Sc3SiTe2 in C2/m / r2SCAN+rVV10 / volume 24 Å³ per atom
tetragonal O<sub>4</sub>PbW (1 1 2) / DFT-r2SCAN / surface energy 0.4 J/m²
BaNb<sub>7</sub>O<sub>9</sub> (barium niobium oxide) in P4/mmm, tetragonal, (0 0 1)-oriented surface / RPBE (remark: on the BaO side of (001), O next to Ba, H to Ba and O) / barrier to splitting adsorbed H2O in RPBE 0.03 eV / transition-state energy for splitting H2O in RPBE -0.54 eV
intermetallic Y<sub>2</sub>ScRu (1 1 1) in Pnma, orthorhombic / DFT-r2SCAN / work function 2.9 eV
intermetallic Sc<sub>8</sub>RuCu<sub>2</sub> in C2/m, monoclinic / DFT-r2SCAN / volume 20 Å³ per atom
BiCl<sub>5</sub>Hg<sub>4</sub>Se<sub>2</sub> in P2<sub>1</sub>/c, monoclinic / r2SCAN+rVV10 / density 6.47 g/cm³ / energy above competing phases -3 meV/atom / cohesive energy 2.22 eV/atom
Sc<sub>6</sub>ReO<sub>12</sub> (scandium rhenium oxide) in R-3, rhombohedral, (0001)-oriented surface / HSE06, as a correction to r2SCAN+rVV10 / ionisation energy by HSE06 5.42 eV / electron affinity by HSE06 at the most stable face 3.67 eV
intermetallic Ti<sub>5</sub>Mo<sub>3</sub> in Pmm2, orthorhombic / DFT-r2SCAN / net moment 0.0 μB per atom